Formula & Case & Theory & Remark & Minimum segregation energy over all sites, relative to a substitutional site in bulk Ru (negative if bound) [eV] \\
\hline
hcp Ru (11-23)[1-100] symmetric tilt grain boundary containing Cu & one segregated atom for every 0.83 nm² of boundary & PBEsol & the same calculation in r2SCAN missed its lab check & -0.67 \\